Computed values

ordered Cd₀.₅Mg₀.₅Pt₂ (space group P-6); PBEsol; density: 16.23 g/cm³; mean distance to the nearest neighbour: 2.785 Å; lattice constant a: 4.854 Å; lattice constant c: 4.598 Å; mean distance from the Cd site to its 12 nearest neighbours: 2.812 Å
luzonite Al₀.₂₅Ga₀.₇₅As; PBEsol (remark: doubtful); density: 4.833 g/cm³
ordered Si₀.₅Sn₀.₅ (space group P-3m1); PBE; density: 4.429 g/cm³; mean distance to the nearest neighbour: 2.566 Å; lattice constant a: 4.203 Å; lattice constant c: 7.194 Å; mean distance from the Sn site to its 4 nearest neighbours: 2.724 Å
ordered TiS₀.₅Se₁.₅ (space group P-3m1), P-3m1 atomic arrangement with 25% mixed pairs; PBE+D3(BJ); density: 5.083 g/cm³; mean distance to the nearest neighbour: 2.496 Å; lattice constant a: 3.446 Å; lattice constant c: 23.16 Å
In₃P₂As (space group Pmn2₁); r²SCAN; density: 5.004 g/cm³; mean distance to the nearest neighbour: 2.569 Å; lattice constant a: 4.224 Å; lattice constant b: 12.68 Å; lattice constant c: 5.962 Å
CuScO₂ (copper scandium oxide) (space group P3m1), at 4 GPa; PBE; density: 4.801 g/cm³; mean distance to the nearest neighbour: 2.095 Å; mean distance from the Sc site to its 4 nearest neighbours: 2.104 Å
Al4PAs3 (space group R3m); r²SCAN; density: 3.393 g/cm³; mean distance to the nearest neighbour: 2.422 Å; lattice constant a: 3.977 Å; lattice constant c: 38.98 Å; mean distance from the Al site to its 4 nearest neighbours: 2.436 Å
ordered Ga₀.₅Al₀.₅Sb₀.₂₅As₀.₇₅ (space group P-4m2); PBEsol; density: 4.603 g/cm³; mean distance to the nearest neighbour: 2.493 Å; lattice constant a: 4.100 Å; lattice constant c: 11.59 Å; mean distance from the Sb site to its 4 nearest neighbours: 2.618 Å
HfMoSe4 (space group P4/mmm); PBE; density: 7.372 g/cm³; mean distance to the nearest neighbour: 2.767 Å; lattice constant a: 4.544 Å; lattice constant c: 6.441 Å; mean distance from the Mo site to its 8 nearest neighbours: 2.758 Å
lead tin selenide (PbSnSe₂) (space group Pmm2); PBE; density: 6.863 g/cm³; mean distance to the nearest neighbour: 2.971 Å; lattice constant a: 4.336 Å; lattice constant b: 6.141 Å; lattice constant c: 4.396 Å; mean distance from the Se site to its 6 nearest neighbours: 3.085 Å
Li2In3Sn2Pb (space group Pmmm); PBE; density: 6.682 g/cm³; mean distance to the nearest neighbour: 3.227 Å; lattice constant a: 4.518 Å; lattice constant b: 4.705 Å; lattice constant c: 9.387 Å; mean distance from the Li site to its 12 nearest neighbours: 3.281 Å
Cd2AlO4 (space group Fd-3m); PBE; density: 5.874 g/cm³; mean distance to the nearest neighbour: 1.956 Å; lattice constant a: 8.939 Å; mean distance from the Cd site to its 6 nearest neighbours: 2.305 Å
Al₄NP₂As (space group R3m); PBE; density: 2.862 g/cm³; mean distance to the nearest neighbour: 2.222 Å; lattice constant a: 3.749 Å; lattice constant c: 37.00 Å; mean distance from the Al site to its first shell of neighbours: 2.299 Å
YInAl2N4 (space group C2/m); PBEsol; density: 6.009 g/cm³; mean distance to the nearest neighbour: 2.121 Å; lattice constant a: 10.46 Å; lattice constant b: 3.140 Å; lattice constant c: 5.361 Å; β of the conventional cell: 99.98 °
gold copper bromide (AuCu₅Br₆) (space group P3m1); PBEsol; density: 5.989 g/cm³; mean distance to the nearest neighbour: 2.422 Å; lattice constant a: 3.965 Å; lattice constant c: 20.24 Å; mean distance from the Br site to its 4 nearest neighbours: 2.471 Å
Co-Ni-Al compound CoNi₃Al₄ (space group Im-3m), biaxial ε_∥ = -0.5%, (001) plane; PBEsol; density: 6.134 g/cm³; mean distance to the nearest neighbour: 2.470 Å; shortest distance from Ni to its first shell of neighbours: 2.470 Å; longest distance from Ni to its first shell of neighbours: 2.470 Å; strain normal to the (001) plane: 0.745 %
Zr-Zn compound ZrZn₃ (space group Pm-3m); PBE; density: 7.061 g/cm³; mean distance to the nearest neighbour: 2.880 Å; lattice constant a: 4.073 Å; mean distance from the Zn site to its 12 nearest neighbours: 2.880 Å
MoC (molybdenum monocarbide) (space group P6₃/mmc); LDA; density: 7.747 g/cm³; mean distance to the nearest neighbour: 2.045 Å; lattice constant a: 3.542 Å; lattice constant c: 4.260 Å; shortest distance from Mo to another atom: 2.045 Å [experiment: MoC (hexagonal): density 8.8 g/cm³ (theoretical density, approximate)]
calcium scandium nitride (Ca₃Sc₂N₄) (space group C2/c); PBE; density: 3.089 g/cm³; mean distance to the nearest neighbour: 2.245 Å; lattice constant a: 10.92 Å; lattice constant b: 8.501 Å; lattice constant c: 6.167 Å; β of the conventional cell: 90.53 °
SiCO₄ (space group P2₁); r²SCAN; density: 2.718 g/cm³; mean distance to the nearest neighbour: 1.413 Å; lattice constant a: 4.357 Å; lattice constant b: 7.450 Å; lattice constant c: 4.481 Å; β of the conventional cell: 119.0 °
SiC (silicon carbide) (space group Imm2); LDA; density: 3.188 g/cm³; mean distance to the nearest neighbour: 1.796 Å; lattice constant a: 2.873 Å; lattice constant b: 3.109 Å; lattice constant c: 14.03 Å; mean distance from the C site to its 4 nearest neighbours: 1.807 Å [experiment: SiC (phase not stated): density 3.21 g/cm³ (platelets)]
CaLaSn2O6 (space group R32); PBE; density: 5.956 g/cm³; mean distance to the nearest neighbour: 2.195 Å; lattice constant a: 5.889 Å; lattice constant c: 14.27 Å; mean distance from the Ca site to its 3 nearest neighbours: 2.338 Å
lead tin chloride (PbSnCl₄) (space group R-3m); rev-vdW-DF2; density: 4.311 g/cm³; mean distance to the nearest neighbour: 2.900 Å; lattice constant a: 4.332 Å; mean distance from the Cl site to its 3 nearest neighbours: 2.900 Å
Ge₂SnN₄ (space group R3m); PBE; density: 6.649 g/cm³; mean distance to the nearest neighbour: 2.003 Å; lattice constant a: 6.068 Å; lattice constant c: 15.04 Å; mean distance from the Sn site to its first shell of neighbours: 2.111 Å